Calculated properties

* amorphous ternary oxide containing indium and gallium in a mole ratio of 2 to 1, In atom (bonded to 6 O; 2.44 Å from the defect) at interstitial H (charge +1; as a hydroxyl; nearest metals Ga at 2.3 Å, In at 2.4 Å, Ga at 2.6 Å, In at 3.0 Å and In at 3.4 Å): LAK on r²SCAN geometries (remark: such values missed their lab check, which had only other elements; a learned potential made the glass) ¹¹⁵In quadrupole coupling C_Q (eQV_zz/h) -264 MHz
* reaction Ni(dmap)* → Ni* + dmap* on Ni/Si-terminated NiSi(010) (axes b < a < c), dmap: 1-dimethylamino-2-propoxide: rev-vdW-DF2 (remark: this method puts whole depositions too far uphill) reaction energy for separately adsorbed reactants and products 0.24 eV